Simulation summary

Calculations on p-type carriers in orthorhombic CdBeSe₂ (cadmium beryllium selenide) in Pna2₁, no. 33 with HSE06+SOC yield a Seebeck coefficient at 300 K (doping 1e+18 per cm³) of 458 μV/K, a Seebeck coefficient at 300 K (doping 1e+19 per cm³) of 271 μV/K, a Seebeck coefficient at 300 K (doping 1e+20 per cm³) of 128 μV/K and a Seebeck coefficient at 300 K (doping 1e+21 per cm³) of 37 μV/K.

With r2SCAN+SOC, we obtain for n-type carriers in monoclinic ordered CuTe₀.₅Se₁.₅ in Cc, no. 9 (remark: The undoped crystal's own electrons and holes change the coefficient by 10 μV/K or more up to 10¹⁹ per cm³ at 600 K and up to 10²⁰ at 900 K, and the second set's often at heavier doping and lower temperature too. Those values hang on the gap, and on giving electrons and holes the same relaxation time. r2SCAN usually makes a gap too narrow. HSE06 gives these bands a gap of 0.97 eV) a Seebeck coefficient at 300 K (doping 1e+18 per cm³) of -432 μV/K, a Seebeck coefficient at 300 K (doping 1e+19 per cm³) of -243 μV/K, a Seebeck coefficient at 300 K (doping 1e+20 per cm³) of -113 μV/K and a Seebeck coefficient at 300 K (doping 1e+21 per cm³) of -52 μV/K.

Calculations on IrO2F in Cc (at 600 K) with r2SCAN meta-GGA (remark: metallic, and in good metals electrons carry most of the heat; the lattice part leaves out scattering by electrons, so may be too high) yield a lattice thermal conductivity (a) of 8.8 W/(m K), a lattice thermal conductivity (b) of 8.1 W/(m K) and a lattice thermal conductivity (c) of 11 W/(m K).

Calculations on tetragonal CaPt₂AlSi (calcium platinum aluminum silicide) in P4/nmm, no. 129 with r2SCAN meta-GGA yield a states at Fermi level with spin-orbit coupling of 0.54 per eV per atom and a cohesive energy with spin-orbit coupling of 5.19 eV/atom.